At the r²SCAN+rVV10 level, Ba(O2)5 (space group P4/mmm) shows an E(VB) − E(VB−1) in the spin channel of the valence-band maximum of 0.62 eV. At the r2SCAN level, Tl2ZnPdF6 (space group P4/mmm) shows an E(VB) − E(VB−1) in the spin channel of the valence-band maximum of 0.28 eV.